At the r2SCAN level, Sn(PO4)F·H2O [P2_1/c] shows a net magnetic moment of 0.00 μB per atom.
According to r2SCAN, Bi2ZnS4 (bismuth zinc sulfide) [Fd-3m] has a net magnetic moment of 0.00 μB per atom.
According to r2SCAN, intermetallic PtCd [P2_13] has a volume of 17.7 Å³ per atom.
At the r2SCAN0 level, RbCa23Zr3TaO32 [Fmm2] shows a volume of 14.5 Å³ per atom.
According to rev-vdW-DF2, Rb2Zr2S3 (rubidium zirconium sulfide) [R-3m] has a barrier to sliding of 0.06 meV/Å² and a barrier to sliding, at the harder gap if there are two of 0.06 meV/Å².
At the r2SCAN+rVV10 level, the LiGdHg14Be4Se20(100) surface [P1] shows a surface energy of 0.44 J/m².
According to r2SCAN, the intermetallic LaCoSn2(001) surface [Cmcm] has a surface energy of 0.89 J/m².
At the r2SCAN level, the intermetallic Ti3W3Re3Pd(101) surface [P4/mmm] shows a surface energy of 3.15 J/m².
At the r2SCAN level, Sr4Zn2Ta2O11 (strontium zinc tantalum oxide) [Cm] shows a bulk modulus of 115 GPa.
According to r2SCANh, Ti4Sn14IrSbO40 [P-1] has a volume of 11.6 Å³ per atom.
At the r2SCAN level, the intermetallic TaNi2Ru(112) surface [P4_2/mmc] shows a work function of 4.98 eV.
According to r2SCAN, intermetallic YPt12Zn3 [Im-3m] has a shear modulus of 69 GPa and a Young's modulus of 187 GPa.